Simulation summary

WTiSiC$_3$ (P3m1, No. 156), nitrogen incorporated on the carbon sublattice (NC) (next to 1 Ti and 3 W), substitution level 1/12
functional: r²SCAN
density of states within about 0.4 eV of the Fermi level: 0.283 states/eV per atom

In$_4$Ga$_3$BP$_8$ (P2, No. 3), neutral oxygen interstitial (O$_\text{i}$), 32-atom supercell, elemental reference states
functional: r2SCAN+D3(BJ)-ATM
formation energy: -2.2 eV

Au$_3$Sn$_2$Sb$_2$ (C2/m, No. 12)
functional: r²SCAN
density of states within about 0.2 eV of the Fermi level: 0.400 states/eV per atom

NbMn$_2$ Laves phase
functional: r²SCAN
density of states within about 0.4 eV of the Fermi level: 1.377 states/eV per atom

ScRuIn (I4mm, No. 107), (110)-oriented surface, 9.5 Å thin film
functional: GGA-PBEsol
surface energy: 1.6 J/m²

TaNbMo$_2$S$_8$ (Pmm2, No. 25)
functional: LDA
density of states within about 0.4 eV of the Fermi level: 0.359 states/eV per atom

CrP2 (C2/m), (100) surface, 17.6 Å film
functional: MS1
computed band gap: 0.0 eV

Ru$_5$Pt$_4$ (I4/mmm, No. 139), (001)-oriented surface, 3.8 Å thin film
functional: HSE
computed band gap: 0.0 eV

SrRh$_2$ (P6$_3$/mmc, No. 194), silver incorporated on the rhodium sublattice (AgRh) (site 1 of 2), x_Ag = 12.5%
functional: HISS
density of states within about 0.4 eV of the Fermi level: 0.535 states/eV per atom

KScSe2 (R3m), (11-20) surface, 13.8 Å film
functional: optB88-vdW
computed smallest direct gap: 1.462 eV

Ba$_2$CaZn$_{11}$ (Immm, No. 71)
functional: r²SCAN
formation energy: -0.2 eV per atom

PdZn$_7$ (Fm$\bar{3}$m, No. 225), magnesium incorporated on the zinc sublattice (MgZn) (next to 12 Zn), substitution level 1/28
functional: PET-OMat-S (machine-learned potential)
substitution energy: 0.0 eV